We ran DFT-HSE06 on the (010) In3 P1 S3 surface (space group Pmn2₁) (InS-terminated, with S, InS and InP beneath, from the bulk band edges) and found that its IP is 7.00 eV.
We ran DFT-r2SCAN on the (110) ordered GeSe₀.₇₅S₀.₂₅ surface (space group Pmn2₁) (GeS-terminated, with GeSe beneath, from the bulk band edges) and found that its IP is 4.77 eV.
We ran r2SCAN+rVV10 on the (101) ordered AlSb₀.₅As₀.₅ surface (space group I4̄2d) (terminated by half a plane of Al, with As beneath, from the bulk band edges) and found that its IP is 5.12 eV.
When the (100) B2 Ba2 O5 surface (space group P2₁/c) (O-terminated, with Ba and O beneath, from the bulk band edges) is calculated with DFT-r2SCAN, the IP is 4.45 eV.